Calculated properties

rhombohedral AgCd$_2$IO$_6$ in #146 by r2SCAN → energy above the ground-state hull 5 meV per atom, E$_{coh}$ per atom 3.06 eV per atom, volumetric mass density 6.85 g/cm3, spin-orbit-corrected formation energy per atom -0.720 eV per atom
trigonal AgMnPuO$_6$ in #163 by r2SCAN → Mn–O nearest-neighbor distance 1.90 Å, Pu–O nearest-neighbor distance 2.01 Å, Ag–O nearest-neighbor distance 2.36 Å